Compound, Theory, Remark, Standard deviation of the (0/-2) charge transition level across sites adjacent to voids [eV], Standard deviation of the (0/-1) charge transition level across sites adjacent to voids [eV], Standard deviation of the (-1/-2) charge transition level across sites adjacent to voids [eV]
(O2)_i in amorphous In–Ga–Zn–O (In:Ga:Zn = 1:4:1), HSE06 (relaxed in HSE06), "a learned potential made the glass; not checked against measurements, and a related check on crystals missed", 0.22, 0.35, 0.28